Calculated properties

- orthorhombic Ir₂CuZn₈ (No. 71): r²SCAN colour CIELAB (L*) 81, colour CIELAB (a*) 1, colour CIELAB (b*) 2, colour CIELAB (C*) 3
- orthorhombic LaY₂Mg₂ (No. 63): r²SCAN formation energy -0.07 eV/atom
- tetragonal Sr₂MnO₃Br (No. 129): r2SCAN+U+rVV10 mean Bader basin volume (Sr) 16.5 Å³, mean Bader basin volume (Mn) 8.4 Å³, mean Bader basin volume (O) 13.8 Å³, mean Bader basin volume (Br) 33.7 Å³
- Ti2Ni3Si (P63/mmc): r²SCAN states at the Fermi level 0.86 per eV per atom
- tetragonal ZrCuSi (No. 129): r²SCAN absorption of a small sphere in water (400 to 700 nm) 14 μm²/μm³, absorption of a small sphere in water (700 to 1350 nm) 7.1 μm²/μm³
- orthorhombic BiMg₂CrO₆ (No. 63): r2SCAN+U mean electron effective mass 2.50 m_e
- tetragonal PbHg₂CdF₈ (No. 119): r2SCAN shifted to the HSE06 gap onset of direct absorption at 1 per μm 4.23 eV, calculated onset above band gap 0.84 eV, onset of direct absorption at 10 per μm 4.23 eV, direct absorption at 589 nm 0.00 per μm, efficiency of an ideal solar cell 0.5 μm thick by direct absorption 0.0 %
- monoclinic Rb₃YNp₂S₆ (No. 12): r2SCAN+rVV10 mean electron effective mass 0.42 m_e
- rhombohedral Tl₃Bi₃ZrTe₈ (No. 166): r2SCAN+rVV10 volume 35.8 Å³/atom
- YBO3 (R-3c): r2SCAN shifted to the HSE06 gap refractive index at long wavelengths 1.74, electronic permittivity 3.02, refractive index at 589 nm 1.75, birefringence at long wavelengths 0.053, birefringence at 589 nm 0.055, Abbe number 63
- monoclinic Hf₂Fe₂Ge₂C (No. 12): HSE06 calculated band gap 0.00 eV
- monoclinic aluminium monosulfide (AlS) (No. 12): r2SCAN+rVV10 volume 22.0 Å³/atom
- K2PbSeS (P21/m): r2SCAN+rVV10 energy above hull 37 meV/atom, cohesive energy 3.19 eV/atom, density 3.72 g/cm³, formation energy with spin-orbit coupling -1.019 eV/atom
- La2Au4Zn3Al (P-4m2): r²SCAN interband ε2 (3 eV) 5.7, interband ε2 (5 eV) 8.0
- C13H16N2O2 (Cc): r2SCAN+rVV10 nearest neighbours (H–O) 1.01 Å, nearest neighbours (H–N) 1.02 Å, nearest neighbours (C–H) 1.08 Å, nearest neighbours (C–O) 1.24 Å, nearest neighbours (C–N) 1.29 Å, nearest neighbours (C–C) 1.38 Å
- hexagonal ZrTi₅Sn₃ (No. 193): r²SCAN formation energy -0.41 eV/atom
- tetragonal TiFe₂Co₅ (No. 139): r²SCAN mean Bader basin volume (Ti) 9.2 Å³, mean Bader basin volume (Fe) 10.9 Å³, mean Bader basin volume (Co) 12.6 Å³
- hexagonal Mg₆Cu₆Zn (No. 191): r²SCAN resistivity times mean free path along worst axis 11.7 ×10⁻¹⁶ Ω m²
- orthorhombic Mg₂AlB₆ (No. 55): r²SCAN permittivity at 633 nm (ε1) -0.02, permittivity at 633 nm (ε2) 8.8
- rhombohedral Ba₄NpS₆ (No. 167): r2SCAN+rVV10 mean electron effective mass 3.80 m_e
- Ca2FeWO6 (P1): r2SCAN+U shifted to the HSE06 gap calculated onset above band gap 0.17 eV, onset of direct absorption at 10 per μm 2.50 eV, direct absorption at 589 nm 0.00 per μm, efficiency of an ideal solar cell 0.5 μm thick by direct absorption 13.1 %
- monoclinic C₁₀H₁₂Br₄O (No. 4): r2SCAN+rVV10 shifted to the HSE06 gap refractive index at long wavelengths 1.76, electronic permittivity 3.11, refractive index at 589 nm 1.79, birefringence at long wavelengths 0.132, birefringence at 589 nm 0.148, Abbe number 36
- gittinsite (CaZrSi₂O₇): r²SCAN elastic constant (C46) 23.2 GPa
- cubic Cs₂RbAlH₆ (No. 225): HSE06 calculated band gap 3.86 eV
- orthorhombic Y₃Rh₂Sn₇ (No. 65): r²SCAN plasma frequency 3.85 eV, rms Fermi velocity 5.30 ×10⁵ m/s, resistivity times mean free path 19.1 ×10⁻¹⁶ Ω m², lowest plasma frequency 2.45 eV, highest plasma frequency 4.41 eV, resistivity times mean free path along best axis 15.1 ×10⁻¹⁶ Ω m²
- hexagonal Ba₂Pd₂SbAs (No. 187): r2SCAN+rVV10 interband ε2 (0.5 eV) 6.1, interband ε2 (0.75 eV) 11, interband ε2 (1 eV) 21, interband ε2 (1.25 eV) 6.8, interband ε2 (1.5 eV) 4.9, interband ε2 (2 eV) 9.5
- triclinic C₂₅H₂₈O₄ (No. 1): r2SCAN+rVV10 hole mass (at 7° from [1−11]) 15 m_e, hole mass (at 19° from a) 17 m_e
- monoclinic CuCrHfS₄ (No. 10): r²SCAN energy above hull 81 meV/atom, cohesive energy 4.82 eV/atom, density 5.53 g/cm³, formation energy with spin-orbit coupling -1.171 eV/atom
- orthorhombic La₂GeTe (No. 59): r2SCAN+rVV10 plasma frequency 0.77 eV, rms Fermi velocity 3.08 ×10⁵ m/s, resistivity times mean free path 276 ×10⁻¹⁶ Ω m², lowest plasma frequency 0.63 eV, highest plasma frequency 0.85 eV, resistivity times mean free path along best axis 236 ×10⁻¹⁶ Ω m²
- trigonal YHf₂P₃ (No. 164): r²SCAN reflectance (450 nm) 34 %, reflectance (550 nm) 29 %, reflectance (633 nm) 30 %, reflectance (650 nm) 33 %
- monoclinic La₃Rh₂Ga₃ (No. 12): r²SCAN mean Bader charge (La) 1.33 e, mean Bader charge (Rh) -1.13 e, mean Bader charge (Ga) -0.58 e
- monoclinic Tl₂CeCl₆ (No. 14): HSE06 calculated least direct gap 2.58 eV, calculated band gap with spin-orbit coupling 2.45 eV, calculated least direct gap with spin-orbit coupling 2.45 eV